DFT results

With LAK on r2SCAN geometries, we obtain for a Ga atom (neighbours O at 1.80, 1.82, 1.84 and 1.93 Å; nearest metal In at 2.98 Å; 2.61 Å from the defect) at interstitial H (charge 0; as H on metal; nearest metals Zn at 1.8 Å, Ga at 2.1 Å, Ga at 2.4 Å, Ga at 2.6 Å and Ga at 3.3 Å) in a-InGaZnO4 obtained at a quenching rate of 3 K ps⁻¹ (remark: a learned potential made the glass; the structure isn't a minimum in HSE06; this form is never the stable one in HSE06) an atomic s spin population ρs in the PAW sphere of -0.001 electrons, a spin-up minus spin-down p occupancy of the atom's PAW sphere of -0.003 electrons and a local d spin magnetization in the PAW sphere of 0.000 electrons.

Calculations on the band of the Si-H stretch of SiH bonded to three Si (one mode per cell) at the reacting site before the step Si-H* + HfCl4 → Si-HfCl3* + HCl on Si(111), with one H on each top Si atom (1.2 nm² cell) with rev-vdW-DF2 (remark: not checked against measurements) yield an out-of-plane IR intensity per cell of 15 km/mol.

Calculations on a vacancy–H defect pair (Va_Si–H_i) in low quartz (silica) (charge 0, spin 1/2, about C1 symmetry, nucleus: Si with 4 O at 1.59 to 1.71 Å, 2.46 Å from the atom with the most spin) with DD-PBE0 on HSE06 geometries (remark: the isotropic part lacks core polarization) yield a ²⁹Si a_iso of 9.60 MHz and an axial component b of the ²⁹Si hyperfine tensor (A∥ = a + 2b) of 0.58 MHz.

With r2SCAN+rVV10, we obtain for isolated scandium atom on a free-standing hexagonal BN monolayer with a quadruple vacancy, formed by removing one B atom and the three atoms bonded to it (adsorption site, 68-atom periodic sheet) a HOMO energy referenced to vacuum at the atom-bearing face of -3.45 eV and an ε_LUMO relative to E_vac on the atom's side of -2.76 eV.

Calculations on a suspended 1.24 nm diameter [110]-oriented nanowire of iridium (Ir) (Fm-3m) (23-atom repeat unit, axial transport at 300 K) with RPBE on rescaled r2SCAN geometries (remark: not checked against measurements; functionals differ widely on its moments; its moments gain little, and may vanish with more k-points) yield a ballistic conductance Gb with EF shifted by -0.2 eV of 25.3 G₀, a ballistic conductance Gb with EF shifted by -0.1 eV of 25.1 G₀, a ballistic conductance Gb with EF shifted by +0.1 eV of 25.9 G₀ and a ballistic conductance Gb with EF shifted by +0.2 eV of 25.5 G₀.

With r2SCAN meta-GGA, we obtain for a hydroxyl's H at an O vacancy holding two H (charge +2) in amorphous phase of In-Ga-Zn-O with 2:1:1 cation stoichiometry (remark: such values missed their lab check, which had only other elements; a learned potential made the glass; some sites include a lasting rearrangement of the glass) an absolute ²H quadrupole coupling constant C_Q, averaged over 7 sites of 0.234 MHz, a smallest absolute ²H quadrupole coupling constant C_Q among 7 sites of 0.177 MHz, a maximum magnitude of the ²H quadrupolar coupling constant C_Q over 7 sites of 0.290 MHz and a SD (1σ) of abs(C_Q) for ²H over 7 sites of 0.043 MHz.

With r2SCAN meta-GGA, we obtain for the Σ5 (210)[001] symmetric tilt grain boundary in bcc Nb a d_min(Nb-Nb) of 2.58 Å.

With harmonic transition-state theory on r2SCAN+rVV10//rev-vdW-DF2, we obtain for the CNC(CH2)NC* fragmentation step giving CNCNC* + CH2* on an Ni(111) slab (remark: the same calculation in rev-vdW-DF2 missed its lab check on barriers) a decadic logarithm of the forward rate coefficient in s⁻¹ at 200 °C of -5.2, a decadic logarithm of the forward rate coefficient in s⁻¹ at 300 °C of -2.1, a decadic logarithm of the forward rate coefficient in s⁻¹ at 400 °C of 0.1 and a log10 of the reverse rate constant in s⁻¹ at 300 °C, per site at unit coverages of 9.0.

With r2SCAN+rVV10//rev-vdW-DF2, we obtain for CHC on Rh(211) with 5.6 preadsorbed O atoms per nm² (1.07 nm² surface supercell) (remark: the same calculation in rev-vdW-DF2 missed its lab check on clean surfaces; the search may have missed a lower arrangement of the layer; the slab's lower magnetic state isn't used) an E_f (vs. CH4(g), H2(g)) of 2.34 eV and a shift in adsorption energy vs. the clean surface (positive if weaker) of 0.75 eV.

Calculations on CH2C(CH2)NC(CH3)NC(CH2)CH2* ⟶ CH2C(CH)NC(CH3)NC(CH2)CH2* + H* at the Ni-terminated (100) facet of δ-phase Ni2Si (lattice constants b < a < c) with RPBE//rev-vdW-DF2 (remark: not checked against measurements) yield a reaction energy E_rxn, non-interacting separate adsorbates of 0.64 eV.

Calculations on the gas-phase oxidative addition of CH3OH to Rh(acac) to form RhH(CH3O)(acac) (acac: acetylacetonate) with ωB97X-D3(BJ) (remark: a ground state's spin is unsure) yield a first reactant's Hirshfeld charge on rhodium of 0.36 e.

With HSE06 on r2SCAN geometries, we obtain for a Ga atom (bonded to 4 O; to 5 O without the defect; 3.62 Å from the defect) at an O vacancy (charge 0; the missing O was bonded to 4 In; nearest metals In at 1.8 Å, In at 2.2 Å, In at 2.3 Å, In at 2.4 Å and Ga at 3.6 Å) in amorphous oxide of In and Ga in the atomic ratio 3:1 (remark: such values missed their lab check; a learned potential made the glass) a gallium-71 quadrupolar coupling C_Q of 18.9 MHz.

Calculations on the reaction MoO2Cl2* → MoO2Cl* + Cl* on Mo(110) precovered with 7.1 CH3 per nm² (1.12 nm² cell) with harmonic transition-state theory on RPBE//rev-vdW-DF2 (remark: the layer rearranges into a higher form than its reference, and a lower one may exist; may be too fast, as any rise to the separated fragments isn't counted) yield a decadic logarithm of the forward rate coefficient in s⁻¹ at 200 °C of 11.6, a decadic logarithm of the forward rate coefficient in s⁻¹ at 300 °C of 11.8, a decadic logarithm of the forward rate coefficient in s⁻¹ at 400 °C of 11.9 and a base-10 logarithm of the reaction probability per incident gas molecule at 300 °C, if not blocked by the layer of -6.5.

With transition-state theory on r2SCAN+rVV10, we obtain for the reaction MoF6 → MoF5* + F* at a full inhibitor layer of pyridine (bound by pyridine → C5H4N* + ½ H2; 4.5 per nm²) on bare TiN(100) (1.78 nm² cell, gas at 10 Pa) (remark: not checked against measurements; each molecule is taken to wait as the bound ion; from a constrained structure, not a true saddle; its electronic state is in doubt; the adsorbed precursor is ionized, so this holds only at about one per cell; the product can fall back, so it assumes a further step that takes 1 s; the top may be a constrained point on the way into the layer; with estimated vibrations) a lg(r_net / s⁻¹) per site, competing pathways excluded, T = 250 °C of 3.1, a lg(r_net / s⁻¹) per site, competing pathways excluded, T = 400 °C of 2.1 and a lg(r_net / s⁻¹) per site, competing pathways excluded, T = 550 °C of 1.4.

Calculations on AlCl3/diamond(100)-(2×1) with one H on every dimer atom (adsorbed without dissociation, 0.99/nm²) with ωB97M-V//r2SCAN+rVV10 (remark: not checked against measurements) yield an adsorption energy relative to ½ Al2Cl6 of 0.16 eV.

Calculations on gaseous NiCl2(thf) (name: dichloro(tetrahydrofuran)nickel) with B2GP-PLYP-D3(BJ)//ωB97X-D3(BJ) (remark: the singlet is spin-contaminated, so the true gap is probably about twice this) yield an Eel(S = 0) − Eel(S = 1) of 0.68 eV.

With r2SCAN with semicore states, we obtain for an O atom (bonded to 1 In, 1 Ga and 1 Zn at 1.92 to 2.16 Å) in amorphous In-Ga-Zn oxide (In:Ga:Zn = 1:2:1) (defect-free, quenched sample 1) (remark: such values missed their lab check; a learned potential made the glass) a ¹⁷O quadrupolar coupling constant C_Q of 5.26 MHz.

Calculations on (0001)-oriented wurtzite-type Al0.67Sc0.33N between Ru(0001) electrodes at zero bias (hcp ruthenium contacts strained to fit a film 6 cation layers thick, ordered alloy with the less common cation in zigzag chains, sharp interfaces, single polarization domain) with RPBE on r2SCAN+rVV10 geometries (remark: the same calculation in HSE06 missed its lab check; the film is so thin that its interfaces distort its middle) yield a Φn (P pointing away from the interface) of 1.10 eV, a Φn (P pointing toward the interface) of 1.58 eV, a Schottky barrier for holes ΦBp (P away from the contact) of 1.80 eV and an EF − EV at the interface that the polarisation points towards of 1.31 eV.

Calculations on a Zr atom (bonded to 6 O at 2.02 to 2.45 Å; 4.8 Å into the amorphous ZrO2 from the SiO2/ZrO2 interface nearest the channel's upper face) in a stack of ZrO2/SiO2 on Si(001) with PBEsol ΔSCF on HSE06 geometries (remark: atoms' shifts narrowly missed their lab check; one small model of the interface; a final state kept from drawing electrons into an empty level) yield a Zr 3d chemical shift from the average binding energy in the bulk-like region of the amorphous ZrO2 of 0.18 eV, a Zr 3d XPS shift (initial-state part, referenced to the average peak position inside the amorphous ZrO2 film) of 0.15 eV and a ΔBE(Zr 3d) from final-state screening (vs. a-ZrO2 interior average) of 0.03 eV.

With PBEsol ΔSCF on HSE06 geometries, we obtain for an O atom (bonded to 2 Al at 1.84 to 1.85 Å and 1 In at 2.13 Å; 3.7 Å from the defect's centre; 1.6 Å into the amorphous Al2O3 from the interface) at an O vacancy with added 2 H (charge +4; 0.3 Å into the amorphous InGaZn4O7 from the interface) in a stack of a-Al2O3/a-InGaZn4O7 stack (remark: atoms' shifts narrowly missed their lab check; one small model of the interface; includes a wider rearrangement of the stack; atoms move off their sites; the passivant doesn't stay bonded at the defect; includes this model's interface dipole) an O 1s CLS vs. mean BE inside defect-free a-InGaZn4O7 of 1.02 eV, an initial-state component of the O 1s binding-energy shift, referenced to the average peak position inside the pristine a-InGaZn4O7 of 0.25 eV and an O 1s CLS, screening part (ref. mean line inside defect-free a-InGaZn4O7) of 0.77 eV.

Calculations on an isolated Cl⁰–Bi⁰ atom pair (lowest state identified, atoms colliding head-on, vs. initial relative kinetic energy) with scalar-relativistic MP2 (remark: not checked against measurements; lacks spin-orbit coupling, which matters here) yield an apsis of the collision at 1 eV of 1.903 Å, an apsis of the collision at 3 eV of 1.826 Å, an apsis of the collision at 10 eV of 1.660 Å, an apsis of the collision at 30 eV of 1.439 Å and an apsis of the collision at 100 eV of 1.144 Å.

With ωB97M-V//r2SCAN+rVV10, we obtain for Si(CH3)3Cl/GaN(10-10) (clean surface) (coverage 1.01 per nm², reacted: split into SiC2H6Cl (on Ga and N) and CH3 (on Ga), 1 Si-C bond opened) (remark: not checked against measurements; other products may be lower) a reactive adsorption energy from the gas (negative if exothermic) of -2.94 eV.

With r2SCAN meta-GGA, we obtain for a Ga atom (with a share of the trapped electrons; neighbours O at 1.88, 1.92 and 1.93 Å; nearest metal Zn at 2.35 Å; 3.33 Å from the defect) at interstitial H (charge -1; as a hydroxyl; nearest metals Ga at 2.4 Å, Zn at 2.4 Å, Ga at 2.7 Å, Ga at 2.9 Å and Ga at 2.9 Å) in amorphous oxide of Ga and Zn in the atomic ratio 2:1 (remark: such values missed their lab check; a learned potential made the glass; metals trap two of the electrons, and in HSE06 such forms are almost never as stable as charge +1; includes a lasting rearrangement of the glass) a gallium-71 quadrupolar coupling C_Q of -28.2 MHz and a quadrupolar asymmetry parameter ηQ of 0.20.

Calculations on As replacing Hf (As_Hf) in baddeleyite-type hafnia (total spin moment of 0 μB in the +1 charge state and 1 μB in the 0 charge state) with HSE06 hybrid DFT (remark: one charge is never the lowest (negative U); the host also self-traps holes; such barriers missed their lab check, and real ones can be far lower) yield a classical barrier to hole trapping by the defect in charge state 0, from configuration-coordinate curves of 0.18 eV and a non-radiative hole-capture barrier by Marcus theory, starting from charge state 0 of 0.06 eV.

Calculations on La replacing Hf (La_Hf) in ordered Hf0.5Zr0.5O2 (Pc) (polar orthorhombic phase, Hf and Zr in alternate (001) planes, charge 0, spin 1/2, about C1 symmetry, nucleus: Zr with 7 O at 2.05 to 2.23 Å, 3.18 Å from the atom with the most spin) with DD-PBE0 on HSE06 geometries (remark: a lower, rearranged state exists; the defect's images may have set the spin's place; the isotropic part is numerically unsure by about 3 MHz; the isotropic part lacks core polarization) yield a ⁹¹Zr isotropic hyperfine coupling constant of 4.85 MHz.

With r2SCAN on rescaled PBEsol geometries, we obtain for a free-standing 1.87 nm thick (111) film of CoAl (Pm-3m) (23 atomic layers, both faces Al-terminated) (remark: not checked against measurements) an energy per atom relative to the bulk crystal at 0 K (excess atoms referenced to Al metal) of 0.153 eV per atom and a surface energy per nominal area at 0 K (excess atoms referenced to Al metal) of 2.05 J/m^2.

With LAK on r2SCAN geometries, we obtain for an In atom (bonded to 6 O; 2.59 Å from the defect) at interstitial H (charge +1; as a hydroxyl; nearest metals Ga at 2.5 Å, In at 2.6 Å, In at 2.6 Å, In at 2.9 Å and In at 2.9 Å) in amorphous oxide of In and Ga in the atomic ratio 1:2 (remark: such values missed their lab check, which had only other elements; a learned potential made the glass; includes a lasting rearrangement of the glass; the sign means little, as η is near 1) a ¹¹⁵In quadrupolar coupling constant C_Q of 205 MHz.

Calculations on the Cl-loss channel forming Si(SiH3)Cl⁻ in DEA to gaseous Si(SiH3)Cl2 with r2SCAN-D4//ωB97X-D3(BJ) (remark: not checked against measurements) yield a 0 K thermochemical limit for the reaction of 2.00 eV.

Calculations on a P–vacancy defect pair (P_Si–Va_Si) in 4H-silicon carbide (4H polytype, charge -1, spin 1, on the hexagonal site of Si and the quasi-cubic site of Si, about Cs symmetry, nucleus: Si with 4 C at 1.82 to 1.90 Å, 1.82 Å from the atom with the most spin, mean of 2 alike) with PBEsol on HSE06 geometries yield a site spin magnetisation (Voronoi-cell integration) of 0.007 electrons.

Calculations on the aqueous cleavage of the Si-N bond of Si(NHSiH3)2(NH2)-NHSiH3 (a cluster model of silicon nitride) by water (3 further explicit waters, in pure water, associative path) with ωB97M-V/SMD//B3LYP-D4 (remark: this method missed its lab check; the change with temperature is unreliable; ωB97M-V's Si-N barriers are far below those from measured etch rates) yield a free energy of activation ΔG_act (80 °C, max. rise from reactants or any prior minimum) of 95.7 kJ mol⁻¹, a common logarithm of the transition-state theory (TST) rate per bond per second in pure water at 80 °C of -1.3, a free energy of activation ΔG_act (160 °C, max. rise from reactants or any prior minimum) of 110.3 kJ mol⁻¹ and a common logarithm of the transition-state theory (TST) rate per bond per second in pure water at 160 °C of -0.3.

With r2SCAN+rVV10//rev-vdW-DF2, we obtain for CHCHCHCHC dissociation into CHCHCH and CHC on the Si-terminated (011) surface of PtSi (lattice axes b < a < c) (remark: not checked against measurements; the surface itself rearranges) a reaction energy E_rxn, non-interacting separate adsorbates of 0.37 eV.

With r2SCAN meta-GGA, we obtain for Cl-for-Si substitution at the (114)[1-10] symmetric tilt grain boundary in WSi2 with the C11b structure (Si-site substitution, d = 0.2 Å from the GB plane, GB area per solute 0.82 nm²) (remark: not checked against measurements) an energy of the segregated solute minus that of the solute on a substitutional site in bulk WSi2 of -1.88 eV.